Simulation summary

Ba2ZrTaO6 (P4/mmm) by r²SCAN → cell volume per atom 14 Å^3/atom
CoNi₂Ge₆ (I4/mmm, tetragonal), ε_biax = +1% in the (001) plane by GGA-PBEsol → cell volume per atom 16 Å^3/atom
HgZn₃S₄ (P4̄m2, tetragonal), ε_biax = -1.2% in the (001) plane by GGA-PBEsol → cell volume per atom 20 Å^3/atom
PbAg₄Sb₂ (R3̄m, rhombohedral) by PET-MAD-S 1.6 (machine-learned potential) → cell volume per atom 23 Å^3/atom